Hf6VAs2 (space group P-62m), (10-10) surface, 12.7 Å film | HSE06 hybrid DFT | work function Φ: 3.59 eV
Ni₂Pt, slab cut parallel to the (001) plane, about 11 Å thick, with Fe for the outermost Ni | PBEsol+DMFT | calculated bandgap: 0.00 eV
As2S3 (space group Pnma), Ge substituting for As (5-fold site), 6.25% Ge | LC-ωPBE | total spin magnetic moment of the cell: 1 Bohr magnetons | maximum spin magnetic moment on a single atom: 0.234 Bohr magnetons
Ga₇P₄As₃ (space group Cm), neutral As antisite on the Ga site (site 7 of 7), 42-atom cell | DFT-LDA | calculated largest energy gap near the Fermi level: 0.225 eV | calculated energy gap between occupied and unoccupied states: 0.225 eV
HgBeS₂ (space group Pna2₁) | DFT (PBEsol) | cell volume per atom: 18.8 Å³ per atom
AlCuCa, slab cut parallel to the (100) plane, about 14 Å thick (on the ordered crystal's own axes), with Zn for the outermost Cu | HSE06 hybrid DFT | work function Φ: 3.89 eV
GaZnPdRh (space group P4mm), (110) face, 12.9 Å film | DFT-LDA (remark: doubtful: it includes the strain energy of another functional's geometry) | γ_surf: 1.58 J/m²
diantimony trisulfide (space group P2₁/c), isolated sheet, 2 layers | HSE06+D3 | mean NN distance: 2.441 Å | thickness between the outermost atoms: 7.997 Å | mean layer spacing: 5.221 Å
Sc2Ni3Zn (space group P63/mmc), (10-10) surface, 8.6 Å film | HSE06 hybrid DFT (remark: doubtful: it includes the strain energy of another functional's geometry) | γ_surf: 1.75 J/m²
AuLaS₂ (space group Pnnm), Te atom occupying a S lattice site, 1 in 16 | HSE06 hybrid DFT (remark: doubtful: it includes the strain energy of another functional's geometry) | energy of substitution: 1.05 eV
Mg19Sn2In3 (space group P1), far pair | r2SCAN meta-GGA (remark: doubtful) | E(pair) − E(isolated defects): -0.105 eV
Ni₂Co₂Si₃Ge₅ (space group Cm), neutral Si monovacancy (site 3 of 3), 36-atom cell, from the pure elements | BEEF-vdW (remark: doubtful: it includes the strain energy of another functional's geometry) | defect formation energy: 1.40 eV
InNbMg₂ (space group P4/mmm), neutral In monovacancy, 32-atom cell | vdW-DF2 | electronic density of states near the Fermi level (within about 0.4 eV): 0.522 states/eV per atom
ScAl5N6 (space group P3m1), neutral Al vacancy (site 4 of 5), 48-atom cell, from the pure elements | PET-OMat-S (machine-learned potential) | defect formation energy: 8.65 eV
Rh₂BaSi₂ (space group P2₁/c), Co atom occupying a Rh lattice site (site 2 of 2), 6.25% Co | BEEF-vdW | electronic density of states near the Fermi level (within about 0.4 eV): 0.350 states/eV per atom
In₃Ru, slab cut parallel to the (100) plane, about 7 Å thick, with Ga for the outermost In | HSE06 hybrid DFT | calculated bandgap: 0.00 eV